Simulation summary

[BEEF-vdW] tetragonal ZnAgCr4Se8 (I-4m2, tetragonal), Bi at the Se position (BiSe) (next to 1 Ag and 3 Cr), 1 out of 16: electronic DOS in a window of about ±0.4 eV centered on the Fermi energy = 0.318 states/eV per atom, spin polarization P close to the Fermi level = 42.57 %, total magnetization of the cell = 23.83 μB, maximum local spin moment = 3.049 μB
[r2SCAN+SOC] cubic ordered Sr0.125Ca0.875 (Fm-3m, cubic), La at the Sr position (LaSr), 1 out of 4: electronic DOS in a window of about ±0.4 eV centered on the Fermi energy = 1.155 states/eV per atom
[r²SCAN] orthorhombic SnIr2La5 (Fmmm, orthorhombic), neutral Sn interstitial (Sn_i), supercell of 32 atoms: electronic DOS in a window of about ±0.4 eV centered on the Fermi energy = 0.804 states/eV per atom
[BLYP] monoclinic IrLi5O4 (C2/m, monoclinic), neutral H interstitial defect (H_i), supercell of 30 atoms: electronic DOS in a window of about ±0.4 eV centered on the Fermi energy = 0.292 states/eV per atom, spin polarization P close to the Fermi level = -70.22 %, total magnetization of the cell = 5 μB, maximum local spin moment = 1.261 μB
[HSE] A15 IrMo3, Pb at the Ir position (PbIr), Pb doping level: 25%: electronic DOS in a window of about ±0.4 eV centered on the Fermi energy = 0.690 states/eV per atom
[GGA-PBEsol] monoclinic Al2In2N3P (Pm, monoclinic), As at the N position (AsN) (site 1 of 3), 1 out of 12: electronic DOS in a window of about ±0.4 eV centered on the Fermi energy = 0.048 states/eV per atom
[DFT-LDA] orthorhombic ordered In1.5Ga1.5S4 (Imm2, orthorhombic), neutral In vacancy (VIn) (6-fold site), supercell of 28 atoms: electronic DOS in a window of about ±0.4 eV centered on the Fermi energy = 0.102 states/eV per atom
[HSE] rhombohedral Rh2V3Ta3 (R32, rhombohedral), neutral Ta-on-Rh antisite (Ta_Rh), supercell of 32 atoms: electronic DOS in a window of about ±0.4 eV centered on the Fermi energy = 0.549 states/eV per atom